Simulation summary

crystal, symmetry, theory, result
Fr2CoF5, Pmmm, r2SCAN+U, per-atom electron population of the occupied Co(3d) states 6.6; VBM-referenced center of mass of the occupied Co 3d partial DOS -4.36 eV; per-atom electron population of the occupied F(2p) states 5.7; VBM-referenced center of mass of the occupied F 2p partial DOS -1.91 eV
CaGe₂VO₆, C2/c, r2SCAN+U, per-atom electron population of the occupied O(2p) states 5.1; VBM-referenced center of mass of the occupied O 2p partial DOS -5.61 eV